Computed values

At the PET-OMAD-S (machine-learned potential) level, the (110) surface of beta-Sn (10.5 Å film) shows a surface energy of 0.61 J/m². When Sn (I41/amd) is measured, the mean surface energy is 0.673 J/m² (at melting point, in vacuum, zero creep).
At the MEAM (force field) level, the (0001) surface of delta-Ni2Al3 (14.8 Å film) shows a surface energy of 1.17 J/m².